hydroxylated α-cristobalite SiO$_{2}$(101) (single silanols, 4.9 OH/nm²), band of the O-H stretch of weakly hydrogen-bonded OH bonded to Si (the lower in wavenumber of 2 such; one mode per cell) at the reacting site before the step O-H* + Si(nPr)Cl3 → O-SiCl3* + C3H8, 1.6 nm² cell by rev-vdW-DF2 (remark: not checked against measurements) -> infrared band strength per cell for out-of-plane polarisation 17 km/mol